Calculated properties

- In2Ga3AlAs6 [P21]: HSE06 calculated least direct gap 1.32 eV, calculated band gap with spin-orbit coupling 1.20 eV
- tetragonal GdUO$_4$ [I4$_1$/amd]: r2SCAN magnetic moment 1.00 μB/atom
- tetragonal KCu$_2$AsSe$_4$ [I-42m]: r2SCAN+rVV10 density 4.85 g/cm³, energy above competing phases 87 meV/atom, cohesive energy 3.25 eV/atom
- cristobalite-type BAsO$_4$ [I-4]: HSE06 calculated least direct gap 7.28 eV, calculated band gap with spin-orbit coupling 6.88 eV